Simulation summary

We ran DFT (LDA) on Bi2VSbO8 in I-4 and found that its formation enthalpy is -1.96 eV per atom. We ran DFT (PBEsol) on Hf3MoN4 in I4/mmm and found that its formation enthalpy is -1.49 eV per atom. When SnGa4Sb2Te in I-42m is calculated with DFT (PBEsol), the formation enthalpy is -0.12 eV per atom. When Ga2BP3 in Imm2 is calculated with PET-MAD-S 1.6 (machine-learned potential), the formation enthalpy is -0.38 eV per atom. We ran DFT (PBEsol) on Zn2HgBeS4 in I-42m and found that its formation enthalpy is -0.73 eV per atom. We ran PET-OMAD-S (machine-learned potential) on Al2GaSb3 in Immm and found that its formation enthalpy is 0.04 eV per atom. When Sr2MgB2S6 in C2/m is calculated with DFT (r2SCAN), the formation enthalpy is -1.43 eV per atom. We ran r2SCAN+rVV10 on W2OF8 in C2/m and found that its formation enthalpy is -2.65 eV per atom. We ran DFT (r2SCAN) on Zn2Pt3Ta in P4/mmm and found that its formation enthalpy is -0.66 eV per atom. When InHgSe in P-6m2 is calculated with MACE-MPA-0 (machine-learned potential), the formation enthalpy is -0.30 eV per atom. When Ag5Si in P-62m is calculated with DFT (PBEsol), the formation enthalpy is 0.07 eV per atom. We ran PET-OMAD-S (machine-learned potential) on Al2Ga3InAs6 in Cm and found that its formation enthalpy is -0.32 eV per atom.